ScNaRb$_{2}$Br$_{6}$ (I4/m) | r2SCAN meta-GGA | cell parameter a 7.652 Å | lattice parameter c 11.23 Å
Ga4Al3P2As5 (R3m), In substituting for Ga (site 3 of 4), 1 in 12 | r2SCAN meta-GGA | substitutional energy 0.37 eV
RhV$_{6}$Si (Pm-3), As substituting for Si, sublattice concentration 1/4 | r2SCAN meta-GGA | cell parameter a 4.719 Å | ⟨d$_{NN}$⟩ (dopant site, 12-fold coordination) 2.663 Å | relative change in mean atomic volume 0.403 %
VRbOBr$_{4}$ (C2), neutral vacant O site, 28 atoms per supercell | r2SCAN+D3(BJ) | average outward displacement of the defect's nearest neighbors 1.006 Å | largest displacement magnitude among host-lattice atoms 1.006 Å
Ta3W4 (I4/mmm) | DFT (PBEsol) | formation energy per atom -0.10 eV/atom
Ga4NAs2Sb (I-42m) | DFT (PBEsol) | wavenumber of the lowest-lying optical phonon at the Brillouin zone centre (negative if imaginary) 74.67 cm⁻¹
RuRh2Pt6 (C2/m), (010) surface, 7.7 Å film | HSE03 | theoretical E$_{gap}$ 0.00 eV
Sc7AlN8 (P2/m), neutral Sc vacancy (site 3 of 5), 32-atom cell | HSEsol (remark: doubtful) | net μ$_{spin}$ per cell 3 μ_B
La3RhAg2In3 (P31m), neutral In-on-Ag antisite, 27-atom cell, from the pure elements | DFT (PBEsol) | E$_{f}$ -0.25 eV
UO$_{2}$F$_{2}$ (R-3m), isolated sheet, layer count 4 | rVV10+SOC | E$_{vac}$ − E$_{CBM}$ 7.17 eV
CdAs$_{2}$ (I4$_{1}$22), Mn substituting for As, sublattice concentration 1/16 | HSE06 hybrid DFT | theoretical energy separation between the highest filled and lowest empty states 0.198 eV | net μ$_{spin}$ per cell 4 μ_B | highest spin magnetic moment among all atomic sites 4.082 μ_B
β-Co$_{2}$As$_{2}$O$_{7}$, (110) face, 5.0-Å-thick slab | DFT (PBEsol) | surface energy 0.62 J m-2
AlMn$_{6}$V$_{5}$ (Immm), neutral vacant vanadium site (site 1 of 3), 24 atoms per supercell | r2SCAN meta-GGA (remark: doubtful) | density of states N(E) averaged over approximately E$_{F}$ ± 0.4 eV 0.576 states/eV per atom | spin polarisation in the vicinity of the Fermi level -6.34 % | net μ$_{spin}$ per cell 11.55 μ_B | highest spin magnetic moment among all atomic sites 3.048 μ_B
AsS$_{2}$ (C2) | r2SCAN+D3(BJ) | effective mass of electrons 1.29 mₑ
Ca3Cu3AsPSb (P-62c) | r2SCAN meta-GGA | enthalpy of mixing ΔH$_{mix}$ from the P-62m end members Ca$_{3}$Cu$_{3}$As$_{2}$Sb and Ca$_{3}$Cu$_{3}$P$_{2}$Sb 1.064 meV per atom
Al$_{6}$CuAgNi$_{2}$ (P3m1) | DFT (PBEsol) | formation energy per atom -0.36 eV/atom